NbSe2, sheet
functional: PBE
lowest optical phonon frequency at Γ (imaginary shown as negative): 123.1 1/cm

tetragonal lead tin titanium oxide Pb2SnTiO6 [P4mm, no. 99], -3% uniaxial strain along [100]
functional: PBEsol
V/N: 13 A^3/atom

trigonal intermetallic IrPt3Al6 [P3m1, no. 156]
functional: PET-OMat-S (machine-learned potential)
enthalpy of formation: -1.0 eV per atom

orthorhombic lead hafnium titanium oxide Pb3HfTi2O9 [Cmmm, no. 65]
functional: BLYP
remark: doubtful
effective mass of electrons: 0.80 m0